Calculated properties

1. Bi2Te3-type In2Te3, n-type carriers: r2SCAN + SOC (remark: The undoped crystal's own electrons and holes change the coefficient by 10 μV/K or more up to 10²¹ per cm³ at 300 K, up to 10²¹ at 600 K and up to 10²¹ at 900 K, and the second set's often at heavier doping and lower temperature too. Those values, of which some even have their sign reversed, hang on the overlap, and on giving electrons and holes the same relaxation time. r2SCAN can close a real gap. HSE06 gives these bands no gap) Seebeck coefficient at 600 K (doping 1e+18 per cm³) 5 μV/K, Seebeck coefficient at 600 K (doping 1e+19 per cm³) 5 μV/K, Seebeck coefficient at 600 K (doping 1e+20 per cm³) 4 μV/K, Seebeck coefficient at 600 K (doping 1e+21 per cm³) -7 μV/K